Calculated properties

decomposition of adsorbed Al(CH₃CH(CH₂)CH₃)Cl₂ to adsorbed AlCl₂ and CH₃CH(CH₂)CH₃ on aluminum-terminated Al₃Ti(110); rev-vdW-DF2 (remark: this method puts whole depositions too far uphill); energy change of the surface reaction, each species adsorbed on its own 0.36 eV
bare Ru(0001), reaction AlH3(NMe3) → AlH2(NMe3)* + H* (AlH3(NMe3) = trihydrido(trimethylamine)aluminium), 1.01 nm² cell; r2SCAN+rVV10 (remark: not checked against measurements); final-state energy with products adsorbed, relative to reactants at infinite separation -4.67 eV